2×1-reconstructed (100) face of germanium with one hydrogen atom chemisorbed on every dimer atom, band of the scissor of CH2 bonded to C and N (mixed with the antisymmetric deformation of CH3 bonded to C; 3 modes per cell) at the reacting site after the step Ge-H* + Hf(NEtMe)4 → Ge-Hf(NEtMe)3* + HNEtMe, 1.3 nm² surface cell
functional: rev-vdW-DF2
remark: not checked against measurements; the product may have lower forms
infrared band strength per cell for out-of-plane polarisation: 1.5 km/mol

hydroxylated α-cristobalite SiO2(101) (single silanols, 4.9 OH/nm²), band of the skeletal bend at Hf bonded to three Cl and two O (mixed with the torsion of OH bonded to Si; Hf-O stretch of OH bonded to two Hf; one mode per cell) at the reacting site after the step Hf-O-H* + HfCl4 → Hf-O-HfCl3* + HCl (earlier: HfCl4 binds at O-H and loses Cl as HCl, then H2O replaces the grafted group's Cl with OH, releasing HCl (three times)), 1.6 nm² surface cell
functional: rev-vdW-DF2
remark: not checked against measurements; the product may have lower forms
infrared band strength per cell for out-of-plane polarisation: 0.8 km/mol

β-Si3N4(0001) with 6.0 NH2 and 6.0 NH per nm², band of the antisymmetric Si-N stretch of NH bonded to two Si (one mode per cell) at the reacting site after the step N-H* + SiMe3(NMe2) → N-SiMe2(NMe2)* + CH4, 1.5 nm² cell
functional: PBEsol
remark: not checked against measurements; the product may have lower forms
infrared band strength per cell for out-of-plane polarisation: 100 km/mol

AlN(10-10), with one NH2 on each top Al and one H on each top N, band of the bend of NH bonded to three Al (the lower in wavenumber of 2 such; one mode per cell) at the reacting site before the step N-H* + Hf(NEtMe)4 → N-Hf(NEtMe)3* + HNEtMe, 0.9 nm² cell
functional: r²SCAN+rVV10
remark: not checked against measurements
infrared band strength per cell for out-of-plane polarisation: 0.8 km/mol

otherwise bare Si(001)-2×1, band of the bend of GeH bonded to three Si (2 modes per cell) at the reacting site before the step H* + H* → H2(g) (at neighbouring atoms of two dimers in one row (Si-H and Ge-H)), 2.4 nm² surface cell
functional: PBEsol
remark: not checked against measurements
infrared band strength per cell for out-of-plane polarisation: 0.0 km/mol

amorphous Al2O3 with 7.2 OH per nm², band of the bend of OH bonded to two Al (the 6th highest in wavenumber of 6 such; one mode per cell), 1.1 nm² cell
functional: PBEsol
remark: not checked against measurements; one small patch, and a learned potential made the glass
infrared band strength per cell for out-of-plane polarisation: 21 km/mol

clean Si0.75Ge0.25(001)-2×1, band of the antisymmetric Si-Cl stretch of Cl bonded to Si (one mode per cell) at the reacting site after the step SiH2Cl2(g) → SiHCl2* + H* (at the two atoms of one dimer (bare Si and bare Si)), 2.4 nm² surface cell
functional: r²SCAN+rVV10
remark: not checked against measurements; this method's intensities are noisy on Si and Ge, and weak ones by twofold or more; the product may have lower forms
infrared band strength per cell for out-of-plane polarisation: 0.4 km/mol

amorphous HfO2 with 6.7 OH/nm², band of the torsion of OH bonded to Hf (mixed with the bend of OH bonded to two Hf; the higher in wavenumber of 2 such; one mode per cell), 1.2 nm² surface cell
functional: r²SCAN+rVV10
remark: not checked against measurements; one small patch, and a learned potential made the glass
infrared band strength per cell for out-of-plane polarisation: 56 km/mol